* Zn$_2$Ag$_3$F$_7$ in I4/mmm, no. 139: DFT (r2SCAN) elastic shear modulus 17.2 GPa, Young's modulus 48.4 GPa, Poisson's ratio 0.41, mass per unit volume 6.15 g/cc, incompressibility K 86.2 GPa, elastic anisotropy index Aᵁ 2.2
* PtNi$_4$Y in F$\bar{4}$3m, no. 216: r2SCAN + SOC spin contribution to the magnetization 0.30 T
* IrLi$_4$O$_5$ in I4/m, no. 87: DFT (r2SCAN) electron density-of-states effective mass 12 m₀, effective density of states in the conduction band at room temperature 1.1e+21 cm^-3, ΔE to next CB (same spin) 0.00 eV, hole effective mass 7.1 m₀, hole DOS effective mass 15 m₀, VB effective density of states at room temperature 1.5e+21 cm^-3
* CuZn2 in Cmcm: DFT (r2SCAN) Bader partial charge averaged over Cu sites -0.18 e, Bader partial charge averaged over Zn sites 0.09 e
* CeTlGeS$_4$ in P$\bar{1}$, no. 2: r2SCAN+rVV10 volume 25.7 Å^3/atom
* Bi$_2$Pt$_7$MgP$_2$ in I4/mmm, no. 139: DFT (r2SCAN) K$_0$ 145 GPa
* Ba3Fe2TcO9 in P-3m1: hybrid DFT (HSE06) calculated minimum direct band gap 1.33 eV
* MoNb$_4$Ge$_3$ in I4/mcm, no. 140: DFT (r2SCAN) magnitude of e²qQ/h at the Mo site 2.87 MHz, highest ν$_{NQR}$(Mo) 0.862 MHz
* C$_3$H$_8$NO$_5$P in P2$_1$/c, no. 14: r2SCAN+rVV10 shifted to the HSE06 gap refractive index along the b axis at 589 nm 1.57, refractive index n for 589 nm light polarised at 32° to the c axis 1.58, principal refractive index at 589 nm (50° from a) 1.60
* Ir$_5$PtS$_8$ in F$\bar{4}$3m, no. 216: DFT (r2SCAN) D(E$_F$) 0.61 per eV per atom
* Rh$_6$B$_2$P in C2/m, no. 12: DFT (r2SCAN) elastic shear modulus 70.7 GPa, Young's modulus 193 GPa, Poisson's ratio 0.36, mass per unit volume 9.72 g/cc, incompressibility K 231 GPa, elastic anisotropy index Aᵁ 3.1
* ZrMg$_{14}$Ca in P4/mmm, no. 123: DFT (r2SCAN) free-carrier plasma frequency 3.63 eV, rms Fermi velocity ⟨v_F²⟩^(1/2) 4.81 ×10⁵ m/s, interconnect figure of merit ρλ 19.6 ×10⁻¹⁶ Ω m², lowest Drude plasma frequency 3.42 eV, highest plasma frequency ω$_p$ in any direction 3.72 eV, product of bulk resistivity and mean free path (ρ$_{0λ}$) along the optimal axis 18.5 ×10⁻¹⁶ Ω m²
* AlNb$_3$B$_8$ in P6/mmm, no. 191: DFT (r2SCAN) absorption cross section per unit volume of a small sphere in water from 400 to 700 nm 15 μm²/μm³, absorption cross section per unit volume of a small sphere in water from 700 to 1350 nm 4.5 μm²/μm³
* Cs$_{2}$RbGdF$_{6}$ in P2$_{1}$/c: DFT (r2SCAN) magnetization M 0.70 μB per atom
* Al$_{12}$CoFe in Amm2, no. 38: DFT (r2SCAN) magnetization M 0.00 μB per atom
* SrZnF4 in P21/c: DFT (r2SCAN) magnitude of e²qQ/h at the Zn site 21.4 MHz, highest ν$_{NQR}$(Zn) 5.73 MHz
* BeCsP in P4/nmm, no. 129: r2SCAN+rVV10 ρλ along the worst axis 158 ×10⁻¹⁶ Ω m²
* Al$_5$Ni$_4$Ta in P4/mmm, no. 123: DFT (r2SCAN) enthalpy of formation -0.60 eV per atom
* Pb$_2$NaICl$_4$ in C2/m, no. 12: r2SCAN shifted to the HSE06 gap + SOC photon energy hν at the 1 per micron onset of direct absorption 2.85 eV, calculated absorption edge offset above E$_g$ 0.12 eV, photon energy hν at the 10 per micron onset of direct absorption 3.14 eV, absorption coefficient at 589 nm from direct transitions 0.00 per μm, ideal solar conversion efficiency of a 0.5 micron thick PV cell without phonon-assisted absorption 5.9 %
* MnTiGeO6 in P42nm: hybrid DFT (HSE06) calculated bandgap energy 2.10 eV
* Ga$_2$Au$_4$Mg$_2$Ba$_3$ in P$\bar{3}$m1, no. 164: DFT (r2SCAN) partial DOS of Ba 5d states at E$_F$ per eV and Ba atom 0.65, partial DOS of Au 5d states at E$_F$ per eV and Au atom 0.077, partial DOS of Ga 4s states at E$_F$ per eV and Ga atom 0.044, partial DOS of Ga 4p states at E$_F$ per eV and Ga atom 1.35
* Co$_3$MgLi$_4$O$_8$ in C2/m, no. 12: r2SCAN+U magnetization M 0.00 μB per atom
* Ir$_6$MnSc$_5$ in Immm, no. 71: DFT (r2SCAN) elastic shear modulus 82.4 GPa, Young's modulus 215 GPa, Poisson's ratio 0.30, mass per unit volume 12.3 g/cc, incompressibility K 183 GPa, elastic anisotropy index Aᵁ 0.16
* BiIBr$_4$ in C2/c, no. 15: r2SCAN+rVV10 enthalpy of formation -0.52 eV per atom